Compound & Space group & System & Method & Remark & Result & experimental value \\
\hline
monoclinic Y8Te3 & C2/m, monoclinic & +1% isotropic strain within the (100) plane & r2SCAN & - & volume per atom 30.5 Å3/atom & - \\
trigonal V2Sn3S6Se4 & P3m1, trigonal & - & HSE06 & - & magnetization M 0.13 μB per atom & - \\
hexagonal WSi2 & P6_222, hexagonal & +1.6% uniaxial strain parallel to [1-100] & PBEsol & - & computed energy gap 0.00 eV & WSi2 (hexagonal, P6222): band gap = 0.4 eV (film, resistivity vs temperature) \\
monoclinic Bi4SnTe4 & C2/m, monoclinic & - & PET-OMat-S (machine-learned potential) & - & ΔEf -0.09 eV/atom & - \\
orthorhombic NiAl3 & Pmmm, orthorhombic & - & PBEsol & - & volume per atom 13.9 Å3/atom & - \\
Co6Mn5Fe & C2/m & - & MEAM (force field) & - & bulk elastic modulus 179 GPa & - \\
rhombohedral CrWN2 & R3m, rhombohedral & parallel spin configuration & LDA & - & density of states N(E) averaged over approximately EF ± 0.4 eV 0.713 states/eV per atom; largest local spin magnetic moment μ_spin 0.015 μ_B & - \\
Zr2VAg & P4/mmm & - & MACE-MPA-0 (machine-learned potential) & - & volume per atom 19.4 Å3/atom & - \\
TiWAl6 & C2/m & +0.5% uniaxial strain along [100] & EAM (force field) & doubtful: it relaxed to a cell whose proportions differ from the given one's by over 8% & volume per atom 16.9 Å3/atom & - \\
monoclinic PbMg5Se6 & C2/m, monoclinic & - & HSE06 & - & computed energy gap 2.26 eV & - \\
monoclinic Ca8Te3SeF8 & C2/m, monoclinic & lattice parameters set to Ca8Te3SeH8 values & PBEsol & - & computed direct band gap 1.866 eV & - \\
hexagonal LaSH & P-6m2, hexagonal & at a pressure of 6 GPa & r2SCAN & - & me* 0.39 m₀ & - \\
tetragonal Ca2WO4 & I4/mmm, tetragonal & - & r2SCAN & - & density of states N(E) averaged over approximately EF ± 0.2 eV 0.322 states/eV per atom & - \\
orthorhombic V2FeNi5 & Cmmm, orthorhombic & - & PBEsol & - & D_calc 8.659 g/cc; mean NN distance 2.442 Å; unit-cell parameter a 4.907 Å; cell parameter along the b axis 7.215 Å; c-axis length 4.888 Å; mean bond length between the Ni site and its 12 nearest neighbours 2.483 Å & - \\
monoclinic C6HF5O & Cc, monoclinic & - & rVV10 & - & me* 0.64 m₀ & - \\
tetragonal ordered Zn0.5Cd0.5S0.25Se0.75 & P-42_1m, tetragonal & lattice parameters set to Mg2Zn2SSe3 values & WC & - & onset energy of strong light absorption (abs. coeff. 10/μm) 2.632 eV; spectral reflectance at 589 nm 24.20 %; index of refraction at 589 nm 2.909; imaginary part of the refractive index at 589 nm 0.266; index of refraction at 193 nm 1.959; imaginary part of the refractive index at 193 nm 1.837 & - \\
hexagonal FeCo6Ge & P-6m2, hexagonal & - & MS-PBEl & - & magnetization M 1.44 μB per atom & - \\
La4NbAs2Te & P2/m & on the lattice of La4SbAs2Te & r2SCAN & - & bulk elastic modulus 49 GPa & - \\
orthorhombic Zr4IrZn3 & Pmmm, orthorhombic & - & r2SCAN & doubtful: it relaxed to a cell whose proportions differ from the given one's by over 8% & bulk elastic modulus 129 GPa & - \\
monoclinic LuAg5 & C2/m, monoclinic & - & r2SCAN & - & density of states N(E) averaged over approximately EF ± 0.2 eV 0.377 states/eV per atom; G_VRH 27.13 GPa; polycrystalline Young's modulus (Hill) 74.21 GPa; νH 0.367; longitudinal wave velocity of the polycrystalline aggregate 3.492 km s⁻¹; polycrystalline transverse sound velocity 1.599 km s⁻¹ & - \\
monoclinic Ta2Nb7 & C2/m, monoclinic & at a pressure of 6 GPa & HSE12s & - & density of states N(E) averaged over approximately EF ± 0.2 eV 1.145 states/eV per atom & - \\
monoclinic AgSbS2 & C2/c, monoclinic & relaxed from the Cc phase & r2SCAN & - & ΔEf -0.27 eV/atom & AgSbS2 (phase not stated): formation enthalpy = -103 kJ/mol (298 K, EMF) \\
hexagonal RbKNaSb & P-6m2, hexagonal & - & PBEsol & - & ΔEf -0.42 eV/atom & - \\
cubic perovskite PbVO3 & - & lattice parameters set to BaVO3 values & SCAN & - & magnetization M 0.20 μB per atom & - \\
tetragonal BaLaFe4O7 & I-4, tetragonal & - & HSE06 & - & largest local spin magnetic moment μ_spin 3.774 μ_B & - \\
trigonal SnSb4Se7 & P-3m1, trigonal & - & rev-vdW-DF2 & - & volume per atom 27.1 Å3/atom & - \\
monoclinic TiTa2Mo4 & C2/m, monoclinic & - & PBEsol & - & density of states N(E) averaged over approximately EF ± 0.2 eV 0.722 states/eV per atom & - \\
Al & P6/mmm & - & HSE03 & doubtful & mean Fermi speed 15.80 10⁵ m/s & - \\
cubic TiPt2Al & Fm-3m, cubic & - & HSE06 & - & volume per atom 15.1 Å3/atom & - \\
tetragonal TaAsSe & P4/nmm, tetragonal & lattice parameters set to UAsSe values & WC & - & density of states N(E) averaged over approximately EF ± 0.2 eV 0.743 states/eV per atom & - \\
triclinic ordered Cu2Zn0.5Cd0.5SiS2Se2 & P1, triclinic & -1% uniaxial strain parallel to [010] & HSE06 & - & computed direct band gap 1.947 eV & - \\
trigonal ScInCr2O8 & P-3m1, trigonal & - & optB88-vdW & - & volume per atom 16.1 Å3/atom & - \\